{"formula": "the reaction Ir(hfac)(CO)2* + O* → Ir(CF3C(O)CC(CF3)O)(CO)2* + OH* on Ir(211) precovered with 5.5 O per nm²", "case": "1.82 nm² cell, hfac: hexafluoroacetylacetonate", "xc": "rev-vdW-DF2", "remark": "this method missed its lab check on clean surfaces' barriers; the layer rearranges into a higher form than its reference, and a lower one may exist; the search may have missed a lower arrangement of the layer", "activation energy Ea (reference: reactants adsorbed separately) [eV]": 0.92}
{"formula": "step MoO2Br2* + H* → MoO2Br* + HBr* on Mo(321) with a preadsorbed H coverage of 10.8 nm⁻²", "case": "periodic surface cell of 1.11 square nanometres", "xc": "RPBE//rev-vdW-DF2", "remark": "it may split as it lands; a ligand has nearly left the adsorbed molecule; the layer rearranges into a higher form than its reference, and a lower one may exist; close to its periodic image, so may depend on the cell's size; the path's real top is probably higher; only an estimate, as no saddle converged", "activation energy Ea (reference: reactants adsorbed separately) [eV]": 1.91}
{"formula": "reaction TiF* + H* → Ti* + HF* on Si/Ti-terminated Ti5Si3(0001)", "xc": "r²SCAN+rVV10//rev-vdW-DF2", "remark": "the same calculation in rev-vdW-DF2 missed its lab check; run without spin, with rev-vdW-DF2's change with spin added; the program warned about an electronic state", "activation energy Ea (reference: reactants adsorbed separately) [eV]": 3.36}
{"formula": "surface reaction of adsorbed Al(CH3)2ClI with adsorbed Cu, giving adsorbed Al(CH3)ClI and Cu(CH3), on the mixed Al/Cu-terminated (001) face of η2-CuAl with axes ordered b < c < a", "xc": "rev-vdW-DF2", "remark": "this method missed its lab check", "activation energy Ea (reference: reactants adsorbed separately) [eV]": 1.14}
{"formula": "the reaction H2* + F* → HF* + H* on Si-terminated ZrSi2(021) (axes c < a < b)", "xc": "optB88-vdW//rev-vdW-DF2", "remark": "the same calculation in rev-vdW-DF2 missed its lab check", "activation energy Ea (reference: reactants adsorbed separately) [eV]": 1.16}
{"formula": "the reaction MoO2Br2* + SiCl3* → MoO2Br* + SiBrCl3* on Mo/Si-terminated tetragonal MoSi2(110)", "xc": "rev-vdW-DF2", "remark": "this method missed its lab check", "activation energy Ea (reference: reactants adsorbed separately) [eV]": 0.74}
{"formula": "the reaction Al(CH3)* + H* → Al* + CH4* on Al-terminated NiAl(100)", "xc": "rev-vdW-DF2", "remark": "this method missed its lab check", "activation energy Ea (reference: reactants adsorbed separately) [eV]": 1.90}
{"formula": "reaction Zr(CH3O)(MeCp)2(CH3)* + H* → Zr(CH3O)(MeCp)2* + CH4* on Al-terminated D023-ZrAl3(110)", "xc": "RPBE//rev-vdW-DF2", "activation energy Ea (reference: reactants adsorbed separately) [eV]": 0.85}